Calculated properties

## aqueous [GaBr2(H2O)4]⁺, octahedral, singlet
B3LYP-D4/C-PCM with 12 explicit outer waters results
mean bond length from Ga to Br: 2.489 Å
mean bond length from Ga to water: 2.056 Å
number of hydrogen bonds donated to the outer waters: 8
number of hydrogen bonds accepted from the outer waters: 2